First-principles data

| Crystal | Space group | Case | Functional | Remark | Result |
|---|---|---|---|---|---|
| cubic ordered Ga0.875Al0.125As | F-43m | Ga-site Sr (Sr_Ga), an ordered alloy, on the 24g site with 4 As neighbours at a mean 2.46 Å | HSE | a further charge may be stable; not checked against measurements | most positive stable charge 0.00 e; lowest thermodynamically stable charge state -1 e |
| reaction Hf(N(CH3)2)2(NH3)(Cp)* → Hf(N(CH3)2)(NH3)(Cp)* + N(CH3)2* on Hf/N-terminated HfN(100) | - | - | rev-vdW-DF2 | this method missed its lab check; the barrier may be too low, as DFT didn't follow the whole path | E_a from the adsorbed reactant 0.84 eV |
| bulk AlF3 | R-3c | etch reaction AlF3(s) + Htfac(g) → AlF2(tfac)(g) + HF(g) (tfac = trifluoroacetylacetonate) | ωB97M-V//r2SCAN+rVV10 | only r2SCAN+rVV10 has a lab check's verdict | energy of the overall reaction per atom removed 2.20 eV |
| gas-phase dissociation GeF(hmds)⁺ → GeF⁺ + hmds | - | hmds: bis(trimethylsilyl)amido | ωB97M-V//ωB97X-D3(BJ) | not checked against measurements | dissociation energy D_0 3.06 eV |
| the sublimation 2 Dy(C5H5)2Cl(s) → Dy2C20Cl2H20(g) | - | chain structure, space group P212121, 4 formula units per primitive cell | rev-vdW-DF2 | this method missed its lab check on differences between like compounds; probably too high, as the crystal has no thermal expansion or disorder; a very soft mode may overstate the entropy and pressure | subl. entropy (298 K, 1 bar) 243 J/(mol K) |
| HI* + O* → OH* + I* step on the Al-terminated (100) facet of NiAl | - | - | harmonic transition-state theory on RPBE//rev-vdW-DF2 | probably too high; no saddle, as the path falls straight to the products | log10 k_b (s⁻¹ per site, unit coverages) at 300 °C -1.2 |
| Si-centred dangling bond with O₂Si back-bonds near the interface of SiO2 grown on Si(111) | - | 1.4 Å into the amorphous SiO2 from interface 1, total charge 0, reaction: Si-H → bare Si + H in a nearby bond | HSE06 + transition-state theory with a kT/h prefactor | one path at one site in one model; this method missed its lab check | lg(k_f/s⁻¹), ZPE-corrected, at 125 °C -30.1; lg(k_f/s⁻¹), ZPE-corrected, at 400 °C -12.3 |
| hydrogen-terminated germanium (100)-(2×1) with one hydrogen atom at each end of every dimer | - | band of the N-C stretch of CH2 bonded to C and N (mixed with the N-C stretch of CH3 bonded to N; the lower in wavenumber of 2 such; one mode per cell) at the reacting site after the step Ge-H* + Hf(NEtMe)4 → Ge-Hf(NEtMe)3* + HNEtMe, 1.3 nm² cell | GGA-PBEsol | the product may have lower forms | average length of the bonds undergoing the stretching vibration 1.450 angstrom |
| the reaction Ni(Me-amd)2(g) + 2/5 (CH3)3CNH2(g) → Ni(s) + 16/5 CH3NHCHCH2(g) + 3/5 N2(g) | - | Me-amd: N,N'-dimethylacetamidinate | RPBE//rev-vdW-DF2 | this method missed its lab check, putting depositions too far uphill | electronic energy of reaction 0.44 eV; ΔG at 200 °C with each gas at 1 bar -1.44 eV; ΔG at 300 °C with each gas at 1 bar -1.81 eV; ΔG at 400 °C with each gas at 1 bar -2.18 eV |
| CH3CHOH* on CH2CHCH2-precovered Rh(111), 3.0 CH2CHCH2 nm⁻² | - | 1.01 nm² cell | RPBE//rev-vdW-DF2 | the same calculation in rev-vdW-DF2 missed its lab check on clean surfaces | E_f [CH4(g)/H2O(g)/H2(g) reference] 3.19 eV; shift in adsorption energy vs. the clean surface (positive if weaker) 0.72 eV |
| wurtzite GaN | P6_3mc | N-Al pair (N_i–Al_Ga), charge 0, C1 symmetry, local vibrational mode: the 5th highest of 6, in a phonon gap | r²SCAN | - | proportion of the vibrational mode's kinetic energy localised on the aluminum of the defect 0.48; normalized kinetic energy distribution (KED) weight in the mode for a neighboring N atom 1.87 Å away from the defect's Al 0.10; kinetic energy fraction of the mode localized on a Ga atom near the defect 0.07; normalized kinetic energy distribution (KED) weight in the mode for a neighboring N atom 1.90 Å away from the defect's Al 0.03; proportion of the vibrational mode's kinetic energy localised on the nitrogen of the defect 0.02; polar angle θ of the displacement relative to c (defect Al) 83 ° |
| (101) surface of α-cristobalite SiO2 with 4.9 Q³ silanols/nm² | - | band of the C-H stretch of CH2 bonded to two C (mixed with the symmetric C-H stretch of CH2 bonded to two C; one mode per cell) at the reacting site after the step O-H* + Ir(MeCp)(chd) → O-Ir(chd)* + MeCpH (chd = 1,3-cyclohexadiene), 1.6 nm² cell | rev-vdW-DF2 | the product may have lower forms | average length of the bonds undergoing the stretching vibration 1.106 angstrom |
| α-Al2O3 | R-3c | La-Hf pair (La_Al–Hf_Al), in its lowest form at each charge | r²SCAN | not checked against measurements | defect relaxation volume for q = 0 30.4 Å3 |
| Pt | Fm-3m | free-standing 1.13 nm thick (111) film, 5 atomic layers, with 7.5 F atoms/nm² adsorbed in an ordered layer on the top face, 300 K, current along [10-1] | r2SCAN on rescaled PBEsol geometries | not checked against measurements | conductance per unit width in the ballistic limit 21.3 G₀/nm; ballistic electrical conductance divided by cross-section area 1.45 ×10¹⁵ S/m²; ballistic conductance per area normalized to the bulk value 0.713; (σ/τ)/(σ/τ)_bulk at equal constant τ 0.456; ballistic conductance relative to the clean film along the same crystal direction 0.777 |
| zinc-blende CdTe | F-43m | P-P pair (P_Te–P_Te), charge +2, C1 symmetry, local vibrational mode: the 4th highest of 7 found about its light atoms, shared by the defect's P and P | r²SCAN | - | fraction of the mode's kinetic energy on one of the two P atoms of the defect 0.67; E_kin(atom)/E_kin(mode) for the other of the two P atoms in the defect 0.19; kinetic energy fraction of the mode localized on the larger contributor of the 2 Cd neighbors at 2.60 Å from the defect P 0.05; kinetic energy fraction of the mode localized on the smaller contributor of the 2 Cd neighbors at 2.60 Å from the defect P 0.04; mode KE fraction on one Cd (2.55 Å from defect P) 0.03; vibration angle from a ⟨110⟩ direction for one of the two defect P atoms 8 ° |
| tetragonal MoSi2 | I4/mmm | freestanding 2.94-nm-thick (110)-oriented thin film, 13 atomic layers, with 5.6 O atoms/nm² adsorbed in an ordered layer on the top face | RPBE on rescaled r2SCAN geometries | not checked against measurements | oxygen adsorption energy ΔE_ads per adatom (referenced to ½ O2, negative if favorable, without zero-point correction) -2.80 eV |
| (100)-oriented orthorhombic Hf0.5Zr0.5O2 on amorphous SiO2 | - | O atom (bonded to 1 Si at 1.64 Å, 1 Zr at 2.18 Å and 1 Hf at 2.35 Å; 3.9 Å from the defect's centre; 0.3 Å into the orthorhombic Hf0.5Zr0.5O2 from the interface) at an O vacancy with added 2 H (charge -2; 0.1 Å into the amorphous SiO2 from the interface) in a stack | PBEsol ΔSCF on HSE06 geometries | atoms' shifts narrowly missed their lab check; one small model of the interface; the alloy is an ordered stand-in | O 1s chemical shift relative to the same atom in the absence of the defect -0.38 eV; initial-state component of the O 1s CLS vs. the same atom in the defect-free cell -0.38 eV; final-state term of ΔE_B(O 1s) relative to the same atom in the defect-free model 0.00 eV |
| wurtzite AlN | - | Al-site Co (Co_Al), charge -2, spin 1, about C1 symmetry, nucleus: N with 3 Al at 1.81 to 1.82 Å and 1 Co at 2.11 Å, 2.11 Å from the atom with the most spin | HSE | - | smallest-magnitude principal value of the ¹⁴N hyperfine tensor 0.81 MHz; ¹⁴N principal hyperfine coupling constant (middle by magnitude) 1.34 MHz; ¹⁴N hyperfine A-tensor eigenvalue with the largest absolute value 2.95 MHz; core contribution to A_iso(¹⁴N) -0.03 MHz |
| N(CH3)2 elimination from surface-bound Mo(N(CH3)2)4, giving adsorbed Mo(N(CH3)2)3 and adsorbed N(CH3)2, on Mo(110) with 11.4 Si atoms/nm² preadsorbed | - | 1.75 nm² cell | harmonic transition-state theory on r2SCAN+rVV10//rev-vdW-DF2 | the same calculation in rev-vdW-DF2 missed its lab check on clean surfaces' barriers; the surface itself rearranges; DFT didn't follow the whole path; may be too fast, as any rise to the separated fragments isn't counted | reactive sticking coefficient at 300 °C (log10) 0.0 |
| gaseous Ni(OH)(dmamp) | - | name: (1-dimethylamino-2-methyl-2-propoxo)(hydroxo)nickel | G0W0@ωB97X-D3(BJ)//ωB97X-D3(BJ) | not checked against measurements | binding energy of occupied level 19 counted down from the HOMO, degenerate levels counted once 12.9 eV; binding energy of occupied level 20 counted down from the HOMO, degenerate levels counted once 12.9 eV; binding energy of occupied level 21 counted down from the HOMO, degenerate levels counted once 13.0 eV; binding energy of occupied level 22 counted down from the HOMO, degenerate levels counted once 13.3 eV; binding energy of occupied level 23 counted down from the HOMO, degenerate levels counted once 13.4 eV; binding energy of occupied level 24 counted down from the HOMO, degenerate levels counted once 13.5 eV |
| single Pb atom on free-standing ML 1T-HfSe2 with a top-bottom Se vacancy pair at the shortest possible separation | - | - | HSE06+rVV10 on r2SCAN+rVV10 geometries | not checked against measurements; may not be converged; the empty opening is metastable; leaving the opening costs more | activation energy for penetration of the sheet from the site where it lands 0.16 eV |
| a-In-Zn-O (cation ratio In:Zn = 2:1) | - | O atom (neighbours Zn at 1.97 Å (which has 4 O), In at 2.15 Å (4 O), In at 2.22 Å (6 O), In at 2.34 Å (6 O); 2.69 Å from the defect) at an O vacancy (charge +2; the missing O was bonded to 3 In; nearest metals In at 2.0 Å, In at 2.5 Å, In at 3.4 Å, In at 3.5 Å and In at 3.7 Å) | LAK on r2SCAN geometries | such values missed their lab check; a learned potential made the glass; the sign means little, as η is near 1 | nuclear quadrupole coupling constant C_Q of ¹⁷O 3.55 MHz; EFG asymmetry parameter η 0.99 |
| Y2Si2O7 glass | - | one Ne atom, at one cell's lowest site, centred 2.57 Å from the nearest atom of the undisturbed glass, closest contact Ne to O 2.63 Å, at rest | r2SCAN+rVV10 | a learned potential made the glass | atoms-in-molecules (AIM) charge on neon -0.04 e; largest single-atom displacement of the glass network 0.07 angstrom; strain energy E_strain of the host glass 0.01 eV |
| step Al(N(CH3)3)* → Al* + N(CH3)3* on the (110) face of RuAl, Al/Ru-terminated | - | - | RPBE//rev-vdW-DF2 | this method puts whole depositions too far uphill | ΔE of reaction with adsorbates at infinite separation 0.55 eV |